interstitial O at the metastable form of the coincidence interface of Si-terminated NiSi2(111) with N-terminated TiN(111), one solute atom per 0.88 nm², matched at 7:12 surface cells, rotated by 10.9°, TiN strained by -2.8% and -2.8% by r²SCAN (remark: not checked against measurements; an idealized interface, with no sites tried inside the TiN; the clean interface may be only metastable; the fracture surfaces are metastable; a lower, rearranged form on a fracture surface isn't counted; the conductor would break within itself first) → free-surface segregation energy from an interstitial site in bulk NiSi2 (negative if bound) (solute on the NiSi2 fracture surface) -2.89 eV